DFT results

When a surface Ru atom (bonded to H, 6 Al and 4 Ru, and to C of the adsorbate; 0.1 Å above the adsorbate-free surface's top heavy atom; one of 2 alike) beside reacted GaMe3 (split into CH3Ga (on Ru), CH3 (on Ru) and CH3 (on Al and Ru)) on RuAl(110) (clean surface) (coverage 1.00 per nm²) is calculated with PBEsol ΔSCF on r2SCAN+rVV10 geometries (remark: its lab check passed, but had no case like this; other products may be lower), the XPS chemical shift of Ru 3d5/2 from the substrate component is 0.10 eV.